Si(111) terminated with 2/3 ML CH3 and 1/3 ML SiH3 under −1.6% strain by LDA (remark: counted from the hydrogen-terminated face) → surface stress change Δτ -0.342 N/m
Si-face 3C-SiC(111) terminated with 2/3 ML CN and 1/3 ML Br by LDA (remark: counted from the hydrogen-terminated face) → surface stress change Δτ -3.29 N/m